Simulation summary

Compound	Space group	Method	E_f [eV atom⁻¹]
RuCoBa₂O₆	I4/mmm	r2SCAN+U	-2.10
CuLiNa₂Te₂	Ibam	DFT-r2SCAN	-0.88
GeICl	Pnma	r2SCAN+rVV10	-0.62
LiAlOS	Pmc21	DFT-r2SCAN	-2.18
C₁₀H₁₀N₂S₆	P1̄	r2SCAN+rVV10	0.01
HfAg₃F₉	Cc	DFT-r2SCAN	-2.32
K₃H₂Cl	P3̄m1	r2SCAN+rVV10	-0.96
copper manganite (CuMn₂O₄)	Imma	r2SCAN+U	-1.65